First-principles data

Task: estimate the r2SCAN+rVV10 result for C₁₆H₁₈Cl₂O₂Sn (P1̄, No. 2).
Answer: number of electrons in occupied 2p states per C atom 2.8, centre of gravity of the occupied C 2p states with respect to the top of the valence band -4.78 eV, number of electrons in occupied 2p states per O atom 4.1, centre of gravity of the occupied O 2p states with respect to the top of the valence band -5.12 eV, number of electrons in occupied 3p states per Cl atom 5.5 and centre of gravity of the occupied Cl 3p states with respect to the top of the valence band -2.41 eV

Task: estimate the DFT (r2SCAN) result for Y3AuN (Cmcm).
Answer: zz component of the N electric-field-gradient tensor in its principal axis system -0.55 ×10²¹ V/m², electric field gradient asymmetry η at the nitrogen nucleus 0.43, abs(C_Q) for N 0.274 MHz and highest pure quadrupole resonance frequency of nitrogen 0.235 MHz

Q: What does DFT (r2SCAN) give for BCl₅Ho₂Sc₂ (C2/m, No. 12) (remark: 4f levels left out)?
A: The computed electronic band gap is 0.0 eV.

Q: What does r2SCAN + SOC give for HfNi₅Pt₆ (Cmmm, No. 65)?
A: The MAE per unit volume is 3.11 MJ/m³, the E_MAE is 0.64 meV per magnetic atom, the μ₀H_K is 21 T, the magnetic hardness parameter is 5.40, the BH_max limit is 27 kJ/m³ and the μ₀M_spin is 0.37 T.

Q: What does r2SCAN + SOC give for LaN₆Y₅ (C2/m, No. 12)?
A: The spin-orbit splitting energy Δ_0 of the valence band is 0.063 eV, the spin-splitting energy ΔE (VB) is 0.00 meV, the spin-splitting parameter α of the valence band is 0.00 eV Å, the spin-splitting energy ΔE (CB) is 0.00 meV and the SOC-induced spin-splitting parameter α (conduction band) is 0.00 eV Å.

Q: What does r2SCAN+rVV10 give for BaRhAuBi2 (P21/m)?
A: The Rh–Bi nearest-neighbor distance is 2.67 angstrom, the Au–Bi nearest-neighbor distance is 2.91 angstrom and the Ba–Au nearest-neighbor distance is 3.42 angstrom.

Q: What does r2SCAN+rVV10 shifted to the HSE06 gap give for Br₅Ga₂Sc (C2/c, No. 15)?
A: The refractive index at 589 nm for light polarized at 14° to a is 2.33, the RI at 589 nm (50° from the c axis) is 2.40 and the refractive index for 589 nm light polarised parallel to the b-axis is 2.40.

Task: estimate the r2SCAN+rVV10 result for C₇H₄AgNO₂S₂ (P2₁/c, No. 14).
Answer: ⟨q_Bader⟩(Ag) 0.52 e, ⟨q_Bader⟩(C) 0.02 e, ⟨q_Bader⟩(O) -1.36 e, ⟨q_Bader⟩(N) -1.36 e, ⟨q_Bader⟩(H) 0.09 e and ⟨q_Bader⟩(S) 1.52 e

Task: estimate the r2SCAN+U result for Li₃Mg₂MoO₆ (C2/m, No. 12).
Answer: ⟨q_Bader⟩(Li) 0.90 e, ⟨q_Bader⟩(Mg) 1.75 e, ⟨q_Bader⟩(Mo) 2.61 e and ⟨q_Bader⟩(O) -1.47 e

Task: estimate the r2SCAN+rVV10 result for Fr₂ScTe₃ (Cmcm, No. 63).
Answer: imaginary part of the interband dielectric function at 0.5 eV 0.00, imaginary part of the interband dielectric function at 0.75 eV 0.00, imaginary part of the interband dielectric function at 1 eV 0.08, imaginary part of the interband dielectric function at 1.25 eV 0.26, imaginary part of the interband dielectric function at 1.5 eV 0.34 and imaginary part of the interband dielectric function at 2 eV 0.74

Task: estimate the DFT (r2SCAN) result for Hf₂N₆TaTi₃ (C2/m, No. 12).
Answer: imaginary part of the interband dielectric function at 0.5 eV 90, imaginary part of the interband dielectric function at 0.75 eV 32, imaginary part of the interband dielectric function at 1 eV 16, imaginary part of the interband dielectric function at 1.25 eV 8.9, imaginary part of the interband dielectric function at 1.5 eV 5.7 and imaginary part of the interband dielectric function at 2 eV 3.2

Task: estimate the r2SCAN+U result for YCoFeO5 (P21/c).
Answer: magnetization M 0.0 Bohr magnetons per atom

Task: estimate the hybrid DFT (HSE06) result for BiF₁₀Nb (P1̄, No. 2).
Answer: computed electronic band gap 4.9 eV

Task: estimate the DFT (r2SCAN) result for Nb5GaSb2 (I4/mcm).
Answer: ⟨q_Bader⟩(Nb) 0.64 e, ⟨q_Bader⟩(Ga) -0.87 e and ⟨q_Bader⟩(Sb) -1.16 e

Q: What does DFT (r2SCAN) give for IrNiTa₂ (P4/mmm, No. 123)?
A: The resistivity–mean free path product along the worst axis is 7.72 ×10⁻¹⁶ Ω m².

Q: What does DFT (r2SCAN) give for Cd₂CsF₆Rb (P4/mmm, No. 123)?
A: The m_h (∥ ab) is 1.2 mₑ and the effective hole mass along the crystallographic c axis is 1.0 mₑ.